First-principles data

Formula, Symmetry, Case, Functional, Remark, Result
Rh(111) (clean), -, "band of the W-Cl stretch of Cl bonded to W (one mode per cell) at the reacting site after the step WCl5 → WCl4* + Cl*, 1.0 nm² supercell", r2SCAN+rVV10, such values missed their lab check in r2SCAN+rVV10; the product may have lower forms, band position (harmonic approximation) 366 1/cm
"hydroxylated α-Al2O3(0001), with 15.3 bridging OH per nm²", -, "band of the O-C stretch of CH3 bonded to O (mixed with the bend of OH bonded to two Al and Hf; one mode per cell) at the reacting site after the step O-H* + Hf(MeCp)2Me(OMe) → O-Hf(MeCp)2(OMe)* + CH4, 1.4 nm² cell", r2SCAN+rVV10, the product may have lower forms, contribution of the assigned motion to the band 67 %
Hf_Ni in FM Ni(100) (site depth 5.2 Å), -, -, RPBE on rescaled rev-vdW-DF2 geometries, the same calculation in rev-vdW-DF2 missed its lab check on pure metals, "substitution energy ΔE_sub (Hf source: solid Hf, Ni sink: bulk ferromagnetic Ni) -1.15 eV"
scission of surface-bound Ru(CH3)Cl(CO)3 into surface-bound RuCl(CO)3 and CH3 on the Al/Ru termination of RuAl(110), -, -, optB88-vdW//rev-vdW-DF2, the same calculation in rev-vdW-DF2 missed its lab check, activation barrier relative to the adsorbed reactant 1.14 eV
Cu-for-Ir substitution at the coincidence-site-lattice interface of IrAl(110) with O-terminated α-quartz SiO2(0001), -, "1.27 nm² of interface per solute atom, surface cell ratio 10:6, relative rotation 0°, residual SiO2 strain 1.4% / -0.6%", r2SCAN meta-GGA, "not checked against measurements; an idealized interface, with no sites tried inside the SiO2; the partner has distorted; the host has moments that may be an artifact", "solute binding energy at the most stable site relative to a substitutional site in bulk IrAl, negative if bound -2.13 eV"
Ti_Hf in a stack of (010)-oriented m-HfO2 between (001)-oriented TiN electrodes with an O excess of 7.5 nm⁻², -, "in m-HfO2, 10.7 Å from the outermost atomic plane of the electrode at interface 2, coordinated by 7 O, 9.4×10¹³ cm⁻²", LAK, one site in one model, "charge state q(EF = EF,electrode) 0.00 e; number of electrons the electrode gains from the defect, from Bader analysis -0.01; Q_Bader(Ti) 2.40 e"
interstitial W in amorphous GeSe, -, "ground-state site in each structural model, averaged over models", PBEsol on r2SCAN geometries, not checked against measurements; a learned potential made the glass, transition level (3+/+) above Ev 0.07 eV; donor level (+/0) above Ev 0.30 eV
a-SiO2 terminated by OH at an areal density of 4.1 nm⁻², -, "band of the O-H stretch of hydrogen-bonded OH bonded to Si (the 3rd highest in wavenumber of 3 such; one mode per cell) at the reacting site after the step O-H* + SiMe3(OMe) → O-SiMe2(OMe)* + CH4, 1.5 nm² supercell", r2SCAN+rVV10, "such values missed their lab check in r2SCAN+rVV10; one small patch, and a learned potential made the glass; the product may have lower forms", band position (harmonic approximation) 3189 1/cm; harmonic frequency with H replaced by D 2333 1/cm
AlF3 adsorbed on Al-terminated D023-ZrAl3(110), -, -, detailed balance with unit sticking on r2SCAN+rVV10//rev-vdW-DF2, the same calculation in rev-vdW-DF2 missed its lab check on binding energies, log10 k_des (s⁻¹) at 200 °C -9.8; log10 k_des (s⁻¹) at 300 °C -5.2; log10 k_des (s⁻¹) at 400 °C -2.0
aqueous cleavage of the Si-P bond of SiH2(OH)-PH2 (a cluster model of phosphorus-doped silicon) by HF2⁻ with NH4⁺, -, "3 additional explicit water molecules, 1 M preassociated etchant, associative pathway", DLPNO-CCSD(T)/CBS//B3LYP-D4 plus ωB97M-V/SMD solvation, this method missed its lab check, "Gibbs energy change ΔG for forming the prereaction complex from the separated reactants at 25 °C 25.7 kJ/mol; Gibbs free energy of the first transition state (Si-F bond formation and 2 H transfers) relative to the separated reactants at 25 °C 65.8 kJ/mol; free energy ΔG of the reaction intermediate referenced to infinitely separated reactants (adduct, 25 °C) 44.3 kJ/mol; Gibbs energy change from the separated reactants to transition state 2 (Si–P bond scission accompanied by 2 hydrogen transfers) at 25 °C 63.5 kJ/mol; ΔG(separated reactants → product complex) at 25 °C -78.2 kJ/mol"
perovskite SrTiO3 with 6 Ca for Sr and 6 Hf for Ti in 8 formula units, -, "one quasi-random cell, stress-free, space group P1, pseudocubic axes a ≤ b ≤ c", PBEsol on r2SCAN+rVV10 geometries, not checked against measurements, ⟨Z*aa⟩ of Sr 2.42 e; bb component of the Born effective charge tensor averaged over Sr sites 2.48 e; mean cc component of the Born effective charge tensor of Sr 2.52 e; ⟨Z*aa⟩ of Ca 2.41 e; bb component of the Born effective charge tensor averaged over Ca sites 2.45 e; mean cc component of the Born effective charge tensor of Ca 2.49 e
ferroelectric orthorhombic hafnium oxide, -, "Al_Hf defect, total magnetization (μB): 1 for q = 0, 0 for q = -1", DD-r2SCAN, "the same atoms are lower as another defect; the carrier changes its orbital on the way; from an extrapolated curve; such barriers missed their lab check, and real ones can be far lower", classical barrier for hole capture at charge state -1 (configuration-coordinate diagram) 0.00 eV
HfZrO4, P-1, "Pd on Hf's site, an ordered alloy", r2SCAN with HSE06 band edges, a further charge may be stable, q_max (stable charge states) 0.00 e; lowest stable charge state -4 e
bond cleavage in HCHO* yielding CH2* and O* on the (110) facet of Mo after preadsorption of 2.3 C5H4Et per nm², -, 1.75 nm² surface supercell, RPBE//rev-vdW-DF2, the clean surface's cell may differ in width, "change in apparent activation energy relative to the clean surface, both measured from the gas phase 0.44 eV"
a Ga dangling bond (backed by two As and one O) with added F near the interface of Al2O3 on Ga-terminated GaAs(001), -, "0.7 Å into the GaAs from interface 1, the upper cation-terminated (001) face of GaAs against Al2O3", r2SCAN meta-GGA, "one site in one model; the site was built around H, so may be tight; a lower structure may be missing; the passivant also bonds to other atoms; not checked against measurements", "F passivation (binding) energy vs. interstitial F at 8.4 Å depth in GaAs, EF − E_VBM = 0 in GaAs, positive if bound 2.52 eV; binding energy of F (positive for bound) referenced to the F interstitial 8.4 Å deep in GaAs, EF at midgap of GaAs 2.52 eV; binding energy (positive if bound) relative to interstitial F 8.4 Å into the GaAs, Fermi level at the CBM of GaAs 2.44 eV"
bare Ta(110), -, "ordered monolayer of the thiol C6H5F9S (R-SH → RS* + ½ H2, R = 1H,1H,2H,2H-perfluorohexyl), 2.61 molecules per nm², 1 per cell", rev-vdW-DF2, this kind of calculation missed its lab check; such tilts were far too large, θ_tilt of the chains (vs surface normal) 59 °
amorphous GeSe, -, "reaction Ge-Se + HF → Ge-F + H-Se of one molecule with one Ge-Se bond, at one 2.4 Å bond picked as typical, with the attacked Ge bonded to 4 Se, and the leaving Se to 2 Ge at an angle of 98° to the bond", PBE0-D3(BJ) on r2SCAN+rVV10 geometries, the same calculation in r2SCAN+rVV10 missed its lab check on reaction energies; a learned potential made the glass, "net reaction energy E_rxn (reference: molecule in vacuum and empty glass matrix, negative values favorable) 0.79 eV"
ordered In0.25Al0.75As, P-43m, "B_i defect, ordered compound, μi set to the pure elements", rev-vdW-DF2 with HSE06 band edges, a lower state may be missing; not checked against measurements, defect formation energy with EF halfway between the VBM and CBM 3.70 eV; most stable charge state with the Fermi level at midgap 1 e
c-silicon, -, "(Fe_i–Ge_Si) defect complex, total magnetization (μB): 3 for q = +1, 2 for q = 0", DD-r2SCAN, the pair isn't bound at some charges; such values missed their lab check, "ΔE_rel at q = +1, initial geometry q = 0 0.10 eV; Huang–Rhys factor in charge state +1, starting from the geometry of charge state 0 3.8; 1D effective phonon energy ħΩ, charge +1, +1/0 CCD 26 meV; ΔE_rel at q = 0, initial geometry q = +1 0.10 eV; Huang–Rhys factor in charge state 0, starting from the geometry of charge state +1 3.6; 1D effective phonon energy ħΩ, charge 0, +1/0 CCD 27 meV"
a parallel bilayer of BN sliding from Ab Bc to Ab Ca stacking, -, "sites lettered from the bottom, anions in capitals", rev-vdW-DF2, not checked against measurements, maximum interfacial shear stress between the sliding layers 263 MPa
Ru(0001) (clean surface), -, "N atom (bonded to 2 C and Hf, and to Ru of the surface; one of 3 alike) of intact adsorbed Hf(NEt2)4, coverage = 0.63/nm2", RPBE ΔSCF on r2SCAN+rVV10 geometries, not checked against measurements, "core-level N 1s binding-energy shift (relative to N bonded to 2 C and Hf in gaseous Hf(NEt2)4, after adding the adsorbate-free surface's work function) 0.92 eV"
Cu in place of one N atom 4.8 Å below the N-terminated ε-TaN(10-11) surface, -, -, rev-vdW-DF2, this method missed its lab check on pure metals, "energy to substitute Cu for N, with Cu from Cu(s) and N released as gaseous NH3 minus 3/2 H2 6.69 eV"
A-lanthanum oxide, -, "(Hf_La–F_O) defect complex, global-minimum configuration found for each charge state", HSE06 hybrid DFT, the supercell may bias an open shell's anisotropy; it may have changed its form; not checked against measurements, "E_form(ε_biax = -2%) − E_form(ε_biax = 0), (001) plane, q = -1, EF = EV 37 meV"
interstitial Be in amorphous W36Si14N50, -, "initial guess: largest voids, structure relaxed, mean across sites", RPBE on r2SCAN geometries, the same calculation in r2SCAN missed its lab check; a learned potential made the glass; single hops understate the barrier to diffusion, "smallest single-jump activation barrier 0.81 eV; dissolution energy at the saddle point of the lowest-barrier hop, relative to bulk Be 0.15 eV"